Simulation summary

formula & method & remark & result \\
\hline
MoO3 (100) (Pnma) grown on CaI2 (0001) (P-3m1) & r²SCAN+rVV10 & - & work of separation 0.165 J m-2; minimum interfacial distance 3.41 angstrom; interface dipole 0.195 eV \\
PdTe (10-10) (P63/mmc) grown on CdTe (110) (F-43m) & r²SCAN+rVV10 & this method failed a lab check: work of separation & work of separation 0.275 J m-2 \\
AgGaTe2 (110) (I-42d) grown on AlNbO4 (20-1) (C2/m) & r²SCAN+rVV10 & - & work of separation 0.356 J m-2; minimum interfacial distance 1.95 angstrom; interface dipole 0.682 eV \\
AlP (110) (F-43m) grown on AlNbO4 (20-1) (C2/m), fit 2 & r²SCAN+rVV10 & - & work of separation 0.587 J m-2; minimum interfacial distance 1.84 angstrom; interface dipole 1.09 eV \\